polycrystalline fcc Al interconnect line with no liner, 2:1 depth:width trench, 295 K, diffuse surface scattering, grain length = wire width
functional: r2SCAN + a Boltzmann-Landauer line model
remark: not checked against measurements; some of the line model's inputs missed their lab checks
total resistivity at 8 nm trench width: 11.8 uOhm cm
total resistivity at 10 nm trench width: 9.90 uOhm cm
total resistivity at 15 nm trench width: 7.31 uOhm cm
total resistivity at 20 nm trench width: 6.01 uOhm cm
total resistivity at 50 nm trench width: 3.65 uOhm cm